Simulation summary

formula & system & method & remark & activation energy from the adsorbed reactant [eV] \\
\hline
PH_ads → H_ads + P_ads on NiAl(100), Al-terminated & - & rev-vdW-DF2 & this method missed its lab check & 0.74 \\
CNH$_{2}$* dissociation into NH$_{2}$* and C* on Pt(111) & - & r2SCAN+rVV10//rev-vdW-DF2 & the same calculation in rev-vdW-DF2 missed its lab check & 1.98 \\
reaction Ru(C6H6)(chd)* → Ru(C6H6)* + chd* on Ru(10-15) precovered with 11.8 H per nm² & 1.69 nm² cell, chd: 1,3-cyclohexadiene & RPBE//rev-vdW-DF2 & an adsorbate's ring lies on the surface, and has nearly left its metal; DFT didn't follow the whole path; the reactant is unbound in this method, so this means little & 0.54 \\
OC(O)CC(O)O* → CC(O)O* + CO$_{2}$* on Ir(100) & - & optB88-vdW//rev-vdW-DF2 & the same calculation in rev-vdW-DF2 missed its lab check & 1.17 \\